Relaxed structures from a DFT study of these cases, among others:
- a bilayer of HfSSe (Se-Hf-S from the bottom) on HfS2 in AbC AcB stacking; sites lettered from the bottom, anions in capitals, strained to a common lattice
- a bilayer of HfSSe (Se-Hf-S from the bottom) on HfS2 in AbC BaC stacking; sites lettered from the bottom, anions in capitals, strained to a common lattice
- a bilayer of HfSSe (Se-Hf-S from the bottom) on HfS2 midway between AbC AcB and AbC BaC stacking; sites lettered from the bottom, anions in capitals, strained to a common lattice
- a bilayer of HfSSe (Se-Hf-S from the bottom) on HfS2 in AbC CbA stacking; sites lettered from the bottom, anions in capitals, strained to a common lattice
- a bilayer of HfSSe (Se-Hf-S from the bottom) on HfS2 sliding from AbC AcB to AbC BaC stacking; sites lettered from the bottom, anions in capitals, strained to a common lattice
- a bilayer of HfSSe (Se-Hf-S from the bottom) on HfS2 with its upper layer shifted 1/6 of the cell's long diagonal from AbC CbA stacking; sites lettered from the bottom, anions in capitals, strained to a common lattice
- a bilayer of HfSSe (Se-Hf-S from the bottom) on HfS2 with its upper layer shifted 5/12 of the cell's long diagonal from AbC CbA stacking; sites lettered from the bottom, anions in capitals, strained to a common lattice
- a bilayer of HfSSe (Se-Hf-S from the bottom) on HfS2 with its upper layer shifted 7/12 of the cell's long diagonal from AbC CbA stacking; sites lettered from the bottom, anions in capitals, strained to a common lattice

They can include metastable forms, forms that only their symmetry keeps from distorting, and reference structures, such as a clean host or a free molecule. Many lattices were held, and may come from another functional.

A free-standing sheet (2 Hf, 3 S and 1 Se atoms), relaxed in r2SCAN+rVV10:
6
Lattice="3.1662 -1.828 0 3.1662 1.828 0 0 0 24" pbc="T T F"
S 0 0 7.231
Hf 2.111 0 8.656
S 4.222 0 10.08
Se 4.222 0 13.749
Hf 2.111 0 15.368
S 0 0 16.77

A free-standing sheet (2 Hf, 3 S and 1 Se atoms), relaxed in r2SCAN+rVV10 with the layers' lateral shift held:
6
Lattice="3.1662 -1.828 0 3.1662 1.828 0 0 0 24" pbc="T T F"
S 0.001 0 7.346
Hf 2.113 0 8.771
S 4.218 0 10.196
Se 5.281 0 13.634
Hf 3.163 0 15.253
S 1.055 0 16.655

A free-standing sheet (2 Hf, 3 S and 1 Se atoms), relaxed in r2SCAN+rVV10:
6
Lattice="3.1662 -1.828 0 3.1662 1.828 0 0 0 24" pbc="T T F"
S 0 0 7.49
Hf 2.111 0 8.915
S 4.222 0 10.341
Se 0 0 13.489
Hf 4.222 0 15.109
S 2.111 0 16.51

A free-standing sheet (2 Hf, 3 S and 1 Se atoms), relaxed in r2SCAN+rVV10 with the layers' lateral shift held:
6
Lattice="3.1662 -1.828 0 3.1662 1.828 0 0 0 24" pbc="T T F"
S 6.332 0 7.466
Hf 2.11 0 8.891
S 4.223 0 10.317
Se 0.526 0 13.513
Hf 4.75 0 15.133
S 2.639 0 16.534

A free-standing sheet (2 Hf, 3 S and 1 Se atoms), relaxed in r2SCAN+rVV10 with the layers' lateral shift held:
6
Lattice="3.1662 -1.828 0 3.1662 1.828 0 0 0 24" pbc="T T F"
S 0 0 7.445
Hf 2.111 0 8.871
S 4.222 0 10.296
Se 1.055 0 13.534
Hf 5.277 0 15.153
S 3.166 0 16.555

A free-standing sheet (2 Hf, 3 S and 1 Se atoms), relaxed in r2SCAN+rVV10 with the layers' lateral shift held:
6
Lattice="3.1662 -1.828 0 3.1662 1.828 0 0 0 24" pbc="T T F"
S 0 0 7.463
Hf 2.112 0 8.888
S 4.22 0 10.314
Se 1.584 0 13.516
Hf 5.804 0 15.135
S 3.693 0 16.537

A free-standing sheet (2 Hf, 3 S and 1 Se atoms), relaxed in r2SCAN+rVV10:
6
Lattice="3.1662 -1.828 0 3.1662 1.828 0 0 0 24" pbc="T T F"
S 0 0 7.487
Hf 2.111 0 8.912
S 4.222 0 10.338
Se 2.111 0 13.492
Hf 0 0 15.112
S 4.222 0 16.513

A free-standing sheet (2 Hf, 3 S and 1 Se atoms), relaxed in r2SCAN+rVV10 with the layers' lateral shift held:
6
Lattice="3.1662 -1.828 0 3.1662 1.828 0 0 0 24" pbc="T T F"
S 0 0 7.344
Hf 2.108 0 8.769
S 4.225 0 10.194
Se 3.163 0 13.636
Hf 1.058 0 15.255
S 5.278 0 16.657

A free-standing sheet (2 Hf, 3 S and 1 Se atoms), relaxed in rev-vdW-DF2:
6
Lattice="3.1567 -1.8225 0 3.1567 1.8225 0 0 0 24" pbc="T T F"
S 0 0 7.247
Hf 2.104 0 8.688
S 4.209 0 10.13
Se 4.209 0 13.694
Hf 2.104 0 15.339
S 0 0 16.754

A free-standing sheet (2 Hf, 3 S and 1 Se atoms), relaxed in rev-vdW-DF2 with the layers' lateral shift held:
6
Lattice="3.1567 -1.8225 0 3.1567 1.8225 0 0 0 24" pbc="T T F"
S 0 0 7.354
Hf 2.107 0 8.795
S 4.206 0 10.237
Se 5.265 0 13.587
Hf 3.153 0 15.232
S 1.052 0 16.647

A free-standing sheet (2 Hf, 3 S and 1 Se atoms), relaxed in rev-vdW-DF2:
6
Lattice="3.1567 -1.8225 0 3.1567 1.8225 0 0 0 24" pbc="T T F"
S 0 0 7.493
Hf 2.104 0 8.934
S 4.209 0 10.378
Se 0 0 13.447
Hf 4.209 0 15.093
S 2.104 0 16.507

A free-standing sheet (2 Hf, 3 S and 1 Se atoms), relaxed in rev-vdW-DF2 with the layers' lateral shift held:
6
Lattice="3.1567 -1.8225 0 3.1567 1.8225 0 0 0 24" pbc="T T F"
S 6.313 0 7.468
Hf 2.104 0 8.91
S 4.21 0 10.353
Se 0.525 0 13.472
Hf 4.736 0 15.118
S 2.631 0 16.532

A free-standing sheet (2 Hf, 3 S and 1 Se atoms), relaxed in rev-vdW-DF2 with the layers' lateral shift held:
6
Lattice="3.1567 -1.8225 0 3.1567 1.8225 0 0 0 24" pbc="T T F"
S 0 0 7.449
Hf 2.105 0 8.89
S 4.209 0 10.333
Se 1.052 0 13.492
Hf 5.261 0 15.137
S 3.157 0 16.552

A free-standing sheet (2 Hf, 3 S and 1 Se atoms), relaxed in rev-vdW-DF2 with the layers' lateral shift held:
6
Lattice="3.1567 -1.8225 0 3.1567 1.8225 0 0 0 24" pbc="T T F"
S 0 0 7.465
Hf 2.106 0 8.906
S 4.207 0 10.349
Se 1.58 0 13.476
Hf 5.786 0 15.121
S 3.682 0 16.536

A free-standing sheet (2 Hf, 3 S and 1 Se atoms), relaxed in rev-vdW-DF2:
6
Lattice="3.1567 -1.8225 0 3.1567 1.8225 0 0 0 24" pbc="T T F"
S 0 0 7.489
Hf 2.104 0 8.93
S 4.209 0 10.373
Se 2.104 0 13.451
Hf 0 0 15.097
S 4.209 0 16.512

A free-standing sheet (2 Hf, 3 S and 1 Se atoms), relaxed in rev-vdW-DF2 with the layers' lateral shift held:
6
Lattice="3.1567 -1.8225 0 3.1567 1.8225 0 0 0 24" pbc="T T F"
S 0 0 7.352
Hf 2.101 0 8.793
S 4.212 0 10.235
Se 3.153 0 13.59
Hf 1.056 0 15.234
S 5.262 0 16.649

A free-standing sheet (2 Hf, 3 S and 1 Se atoms), relaxed in optB86b-vdW:
6
Lattice="3.1524 -1.82 0 3.1524 1.82 0 0 0 24" pbc="T T F"
S 0 0 7.242
Hf 2.102 0 8.686
S 4.203 0 10.129
Se 4.203 0 13.695
Hf 2.102 0 15.341
S 0 0 16.759

A free-standing sheet (2 Hf, 3 S and 1 Se atoms), relaxed in optB86b-vdW with the layers' lateral shift held:
6
Lattice="3.1524 -1.82 0 3.1524 1.82 0 0 0 24" pbc="T T F"
S 0.001 0 7.347
Hf 2.104 0 8.791
S 4.2 0 10.234
Se 5.258 0 13.59
Hf 3.149 0 15.236
S 1.05 0 16.654

A free-standing sheet (2 Hf, 3 S and 1 Se atoms), relaxed in optB86b-vdW:
6
Lattice="3.1524 -1.82 0 3.1524 1.82 0 0 0 24" pbc="T T F"
S 0 0 7.486
Hf 2.102 0 8.929
S 4.203 0 10.374
Se 0 0 13.45
Hf 4.203 0 15.098
S 2.102 0 16.515

A free-standing sheet (2 Hf, 3 S and 1 Se atoms), relaxed in optB86b-vdW with the layers' lateral shift held:
6
Lattice="3.1524 -1.82 0 3.1524 1.82 0 0 0 24" pbc="T T F"
S 6.304 0 7.461
Hf 2.101 0 8.905
S 4.204 0 10.35
Se 0.524 0 13.475
Hf 4.729 0 15.122
S 2.628 0 16.539

A free-standing sheet (2 Hf, 3 S and 1 Se atoms), relaxed in optB86b-vdW with the layers' lateral shift held:
6
Lattice="3.1524 -1.82 0 3.1524 1.82 0 0 0 24" pbc="T T F"
S 0 0 7.442
Hf 2.102 0 8.886
S 4.203 0 10.331
Se 1.051 0 13.494
Hf 5.254 0 15.141
S 3.153 0 16.558

A free-standing sheet (2 Hf, 3 S and 1 Se atoms), relaxed in optB86b-vdW with the layers' lateral shift held:
6
Lattice="3.1524 -1.82 0 3.1524 1.82 0 0 0 24" pbc="T T F"
S 0 0 7.458
Hf 2.103 0 8.901
S 4.202 0 10.346
Se 1.577 0 13.479
Hf 5.779 0 15.126
S 3.677 0 16.543

A free-standing sheet (2 Hf, 3 S and 1 Se atoms), relaxed in optB86b-vdW:
6
Lattice="3.1524 -1.82 0 3.1524 1.82 0 0 0 24" pbc="T T F"
S 0 0 7.482
Hf 2.102 0 8.925
S 4.203 0 10.37
Se 2.102 0 13.455
Hf 0 0 15.101
S 4.203 0 16.519

A free-standing sheet (2 Hf, 3 S and 1 Se atoms), relaxed in optB86b-vdW with the layers' lateral shift held:
6
Lattice="3.1524 -1.82 0 3.1524 1.82 0 0 0 24" pbc="T T F"
S 0 0 7.345
Hf 2.098 0 8.788
S 4.207 0 10.232
Se 3.149 0 13.592
Hf 1.054 0 15.238
S 5.255 0 16.656

A free-standing sheet (2 Hf, 3 S and 1 Se atoms), relaxed in LDA:
6
Lattice="3.1096 -1.7953 0 3.1096 1.7953 0 0 0 24" pbc="T T F"
S 0 0 7.327
Hf 2.073 0 8.757
S 4.146 0 10.189
Se 4.146 0 13.641
Hf 2.073 0 15.271
S 0 0 16.674

A free-standing sheet (2 Hf, 3 S and 1 Se atoms), relaxed in LDA with the layers' lateral shift held:
6
Lattice="3.1096 -1.7953 0 3.1096 1.7953 0 0 0 24" pbc="T T F"
S 0 0 7.437
Hf 2.075 0 8.868
S 4.144 0 10.3
Se 5.185 0 13.53
Hf 3.107 0 15.16
S 1.037 0 16.563

A free-standing sheet (2 Hf, 3 S and 1 Se atoms), relaxed in LDA:
6
Lattice="3.1096 -1.7953 0 3.1096 1.7953 0 0 0 24" pbc="T T F"
S 0 0 7.583
Hf 2.073 0 9.013
S 4.146 0 10.449
Se 0 0 13.382
Hf 4.146 0 15.015
S 2.073 0 16.416

A free-standing sheet (2 Hf, 3 S and 1 Se atoms), relaxed in LDA with the layers' lateral shift held:
6
Lattice="3.1096 -1.7953 0 3.1096 1.7953 0 0 0 24" pbc="T T F"
S -0.001 0 7.559
Hf 2.073 0 8.989
S 4.147 0 10.424
Se 0.517 0 13.407
Hf 4.665 0 15.04
S 2.592 0 16.441

A free-standing sheet (2 Hf, 3 S and 1 Se atoms), relaxed in LDA with the layers' lateral shift held:
6
Lattice="3.1096 -1.7953 0 3.1096 1.7953 0 0 0 24" pbc="T T F"
S 0 0 7.538
Hf 2.074 0 8.968
S 4.146 0 10.403
Se 1.036 0 13.428
Hf 5.183 0 15.06
S 3.11 0 16.462

A free-standing sheet (2 Hf, 3 S and 1 Se atoms), relaxed in LDA with the layers' lateral shift held:
6
Lattice="3.1096 -1.7953 0 3.1096 1.7953 0 0 0 24" pbc="T T F"
S 0 0 7.556
Hf 2.075 0 8.986
S 4.145 0 10.42
Se 1.555 0 13.411
Hf 5.7 0 15.042
S 3.628 0 16.445

A free-standing sheet (2 Hf, 3 S and 1 Se atoms), relaxed in LDA:
6
Lattice="3.1096 -1.7953 0 3.1096 1.7953 0 0 0 24" pbc="T T F"
S 0 0 7.58
Hf 2.073 0 9.009
S 4.146 0 10.444
Se 2.073 0 13.387
Hf 0 0 15.018
S 4.146 0 16.421

A free-standing sheet (2 Hf, 3 S and 1 Se atoms), relaxed in LDA with the layers' lateral shift held:
6
Lattice="3.1096 -1.7953 0 3.1096 1.7953 0 0 0 24" pbc="T T F"
S 0 0 7.435
Hf 2.07 0 8.865
S 4.148 0 10.298
Se 3.107 0 13.532
Hf 1.039 0 15.163
S 5.182 0 16.565

A free-standing sheet (2 Hf, 3 S and 1 Se atoms), relaxed in r2SCAN+rVV10 with the layers' lateral shift held:
6
Lattice="3.1662 -1.828 0 3.1662 1.828 0 0 0 24" pbc="T T F"
S 3.166 1.826 7.405
Hf 2.111 -0.002 8.83
S 4.222 0.003 10.255
Se 1.055 0.454 13.574
Hf 5.277 0.459 15.193
S 3.166 0.459 16.595
